DFT results

At the r²SCAN+rVV10 level, Eu3Ga2F8 [I4/mmm] shows a volume of 16 Å³/atom.
According to DFT (r2SCAN), CrSbO3 [R-3] has a volume of 15 Å³/atom.